crystal, space group, system, method, result
WReSeS3, -, ultrathin sheet, DFT (LDA), electronic DOS in a window of about ±0.4 eV centered on the Fermi energy 0.421 states/eV per atom
tetragonal Ti6CuRhPt4, I4/mmm, -, DFT (r2SCAN), "electronic DOS in a window of about ±0.4 eV centered on the Fermi energy 0.998 states/eV per atom; Hill-averaged shear modulus G_H 70.76 GPa; polycrystalline Young's modulus (Hill) 189.6 GPa; energy of mixing ΔE_mix (reference states: Ti3RhPt2 and Ti3CuPt2, both in space group P4/mmm) -6.893 meV/atom; ν_VRH 0.340; longitudinal wave speed c_L in a polycrystal 5.050 km s⁻¹"
trigonal ordered HfTa0.5Nb1.5C3, P-3m1, "neutral missing Nb atom (site 1 of 2), calculated in a cell of 36 atoms", DFT (PBEsol), electronic DOS in a window of about ±0.4 eV centered on the Fermi energy 0.285 states/eV per atom
cubic CoPtSi, F-43m, "neutral missing Co atom, calculated in a cell of 24 atoms", DFT (PBEsol), electronic DOS in a window of about ±0.4 eV centered on the Fermi energy 0.610 states/eV per atom
monoclinic Ca3Pd2Au7, C2/m, "Zr substituting for Ca (20-fold site), 1 in every 9 substituted", vdW-DF-C09, electronic DOS in a window of about ±0.4 eV centered on the Fermi energy 0.454 states/eV per atom
hexagonal LaYSc6, P-6m2, "neutral La-on-Sc antisite defect (site 2 of 2), calculated in a cell of 24 atoms", DFT (PBEsol), electronic DOS in a window of about ±0.4 eV centered on the Fermi energy 1.609 states/eV per atom
orthorhombic MgLa3Pt2AuIn2, Amm2, "Hg substituting for In, 1 in every 8 substituted", hybrid DFT (HSE06), electronic DOS in a window of about ±0.4 eV centered on the Fermi energy 0.525 states/eV per atom
BaTa4O6, P4/mmm, -, GAM, electronic DOS in a window of about ±0.4 eV centered on the Fermi energy 0.206 states/eV per atom
trigonal HfZr4NbN6, P3m1, "O substituting for N (site 5 of 6), 1 in every 18 substituted", hybrid DFT (HSE06), electronic DOS in a window of about ±0.4 eV centered on the Fermi energy 0.277 states/eV per atom
Hf2NbTe6, -, ultrathin sheet, DFT (LDA), electronic DOS in a window of about ±0.4 eV centered on the Fermi energy 0.511 states/eV per atom
Zr4AlC2Sb, P-6m2, "neutral Sb vacancy, 32-atom cell", HSE12s, electronic DOS in a window of about ±0.4 eV centered on the Fermi energy 0.391 states/eV per atom
monoclinic HfSi2, C2/c, "Ca substituting for Hf, 1 in every 10 substituted", DFT (r2SCAN), electronic DOS in a window of about ±0.4 eV centered on the Fermi energy 0.184 states/eV per atom
tetragonal MgFeIr2, P4/mmm, "neutral missing Ir atom, calculated in a cell of 32 atoms", DFT (LDA), electronic DOS in a window of about ±0.4 eV centered on the Fermi energy 0.896 states/eV per atom; net spin magnetization integrated over the cell 0.001 Bohr magnetons; highest spin magnetic moment among all atomic sites 2.185 Bohr magnetons
trigonal Zr3Ta3Al2C4, P3m1, "neutral missing Ta atom (site 1 of 3), calculated in a cell of 36 atoms", MS1, electronic DOS in a window of about ±0.4 eV centered on the Fermi energy 0.247 states/eV per atom
hexagonal ScCr6Ge6, P6/mmm, -, hybrid DFT (HSE06), electronic DOS in a window of about ±0.4 eV centered on the Fermi energy 0.399 states/eV per atom
Mn5Si3-type Zr5Si3, P6_3/mcm, -, MS-PBEl, electronic DOS in a window of about ±0.4 eV centered on the Fermi energy 0.493 states/eV per atom
tetragonal YNi4Sb2, P4_2/mnm, -, hybrid DFT (HSE06), electronic DOS in a window of about ±0.4 eV centered on the Fermi energy 0.495 states/eV per atom
Mg2Rh5GaB2, P4/mbm, "Cl substituting for B, 1 in 8", DFT (PBEsol), electronic DOS in a window of about ±0.4 eV centered on the Fermi energy 0.303 states/eV per atom
β-Nb2C, -, -, hybrid DFT (HSE06), electronic DOS in a window of about ±0.4 eV centered on the Fermi energy 0.346 states/eV per atom
HfTiSe2Te2, P-3m1, "neutral Se-on-Te antisite, 54-atom cell", MS1, electronic DOS in a window of about ±0.4 eV centered on the Fermi energy 0.403 states/eV per atom
orthorhombic La5Pd2Ga, Fmmm, -, r²SCAN+SOC, electronic DOS in a window of about ±0.4 eV centered on the Fermi energy 1.033 states/eV per atom
trigonal Ta2MoSi2C5, P3m1, "neutral C-on-Mo antisite defect, calculated in a cell of 40 atoms", r²SCAN+SOC, electronic DOS in a window of about ±0.4 eV centered on the Fermi energy 0.345 states/eV per atom
La2InSi2, P4/mbm, "Bi substituting for Si, 1 in 12", DFT (PBEsol), electronic DOS in a window of about ±0.4 eV centered on the Fermi energy 0.475 states/eV per atom
Hf5Si3, P-31m, "La substituting for Hf (15-fold site), 1 in 30", rev-vdW-DF2, electronic DOS in a window of about ±0.4 eV centered on the Fermi energy 0.485 states/eV per atom
MnFeSi2, P4/mmm, -, vdW-DF-cx, electronic DOS in a window of about ±0.4 eV centered on the Fermi energy 0.724 states/eV per atom
monoclinic SnTe2, C2/m, -, hybrid DFT (HSE06), electronic DOS in a window of about ±0.4 eV centered on the Fermi energy 0.502 states/eV per atom
Y2Zn2In, P4/mbm, -, DFT (r2SCAN), electronic DOS in a window of about ±0.4 eV centered on the Fermi energy 0.665 states/eV per atom
orthorhombic Fe3Co2Ni7, Pmmm, "Au substituting for Ni (site 4 of 4), doped with 14.3% gold", DFT (r2SCAN), electronic DOS in a window of about ±0.4 eV centered on the Fermi energy 0.619 states/eV per atom; spin polarization ratio near the Fermi energy -55.25 %; net spin magnetization integrated over the cell 16.85 Bohr magnetons; highest spin magnetic moment among all atomic sites 3.130 Bohr magnetons
Zr3Te, P4/mmm, "Se substituting for Te, 1 in 8", DFT (PBEsol), electronic DOS in a window of about ±0.4 eV centered on the Fermi energy 0.917 states/eV per atom
Sr2Cu3ZnSn4, P-4m2, -, hybrid DFT (HSE06), electronic DOS in a window of about ±0.4 eV centered on the Fermi energy 0.298 states/eV per atom
hexagonal La2Pd3Zn6, P-62m, -, hybrid DFT (HSE06), electronic DOS in a window of about ±0.4 eV centered on the Fermi energy 0.415 states/eV per atom
orthorhombic Ca2RhIr3Sn4, C222, "As substituting for Sn (site 2 of 3), 1 in every 12 substituted", DFT (r2SCAN), electronic DOS in a window of about ±0.4 eV centered on the Fermi energy 0.470 states/eV per atom